Calculated properties

compound; system; theory; remark; decadic logarithm of the uptake rate ratio r(Ru(0001))/r(Si3N4) at 150 °C; decadic logarithm of the uptake rate ratio r(Ru(0001))/r(Si3N4) at 250 °C; decadic logarithm of the uptake rate ratio r(Ru(0001))/r(Si3N4) at 350 °C
Ru(0001) (bare) against a-Si3N4 terminated by NH2 at 4.3 per nm² and NH at 4.3 per nm²; "initial uptake of bis(ethylcyclopentadienyl)ruthenium after the inhibitor hexafluoroacetylacetone (enol) (100 Pa; a full layer wherever it stays), precursor at 10 Pa"; transition-state theory on r2SCAN+rVV10 (no better than guessing on published processes); "this method missed its lab check on sticking probabilities; first steps on ideal surfaces, not a film's selectivity; one patch of a glass that a learned potential made; the slab has a lower form; this approach missed its lab check on selectivity; uptake on Ru(0001) is rough"; 34.7; 27.0; 21.9